Simulation summary

Formula & Symmetry & System & Functional & Remark & Result \\
\hline
monoclinic gallium(III) oxide & - & H-C pair (H$_{\mathrm{i}}$–C$_{\mathrm{O}}$), charge -1, at a 3-fold site of O, Cs symmetry, local vibrational mode: the 3rd highest of 4, a bend or wag of H across its bond to C & PBEsol at r²SCAN's lattice & - & harmonic frequency 831 1/cm \\
beta-silicon nitride & - & H-C pair (H$_{\mathrm{i}}$–C$_{\mathrm{Si}}$), charge -3, C1 symmetry, local vibrational mode: the highest of 3 found about its light atoms, mainly a stretch of C-H & PBEsol at r²SCAN's lattice & further local modes may be missing & harmonic frequency 3096 1/cm \\
hydroxylated (-111)-oriented monoclinic HfO$_{2}$ surface with 2.3 × 10¹⁴ terminal and 2.3 × 10¹⁴ bridging OH per cm² & - & band of the bend of OH bonded to two Hf (the higher in wavenumber of 2 such; 2 modes per cell) at the reacting site before the step O-H* + Hf(OMe)4 → O-Hf(OMe)3* + MeOH, simulation cell of 1.3 nm² & DFT (PBEsol) & such values missed their lab check in r2SCAN+rVV10 & intensity-weighted mean harmonic frequency 1139 1/cm \\
p(2×2) asymmetric-dimer phase of bare Si(100) & - & band of the rock of CH3 bonded to N (mixed with the rock of CH3 bonded to C; rock of CH2 bonded to C and N; the higher in wavenumber of 2 such; 3 modes per cell) at the reacting site after the step Hf(NEtMe)4 → Hf(NEtMe)3* + NEtMe*, simulation cell of 1.2 nm² & rev-vdW-DF2 & the product may have lower forms & intensity-weighted mean harmonic frequency 1186 1/cm \\
hydroxylated (101) face of α-cristobalite SiO$_{2}$ with 4.9 OH nm⁻² present as single silanols & - & band of the Si-O stretch of OH bonded to Si (mixed with the bend of OH bonded to Si; motion of the slab's own bonds; the lower in wavenumber of 2 such; 7 modes per cell), simulation cell of 1.6 nm² & r²SCAN+rVV10 & such values missed their lab check in r2SCAN+rVV10 & intensity-weighted mean harmonic frequency 889 1/cm; harmonic band position after H → D exchange 905 1/cm \\
α-Al$_{2}$O$_{3}$(0001) (hydroxylated, bridging OH: 15.3 nm⁻²) & - & band of the bend of OH bonded to two Al (the 2nd highest in wavenumber of 4 such; 2 modes per cell) at the reacting site before the step O-H* + SiMe3Cl → O-SiMe3* + HCl, simulation cell of 1.4 nm² & rev-vdW-DF2 & such values missed their lab check in r2SCAN+rVV10 & intensity-weighted mean harmonic frequency 897 1/cm \\
IGZO (InGaZnO$_{4}$) & P2/m & vacancy-N pair (V$_{\mathrm{In}}$–N$_{\mathrm{O}}$), Ga and Zn ordered in rows, charge +4, C1 symmetry, local vibrational mode: the highest of 5 & RPBE at r²SCAN's lattice & its lab check passed, but had no case like this; the structure may be metastable in r2SCAN & harmonic frequency 1452 1/cm \\
bare Ru(0001) & - & band of the symmetric Ru-F stretch of F bonded to three Ru (one mode per cell) at the reacting site before the step F* + H* → HF (earlier: HF dissociates at a bond to H), 1.0 nm² cell & rev-vdW-DF2 & such values missed their lab check in r2SCAN+rVV10 & harmonic vibrational frequency 367 1/cm \\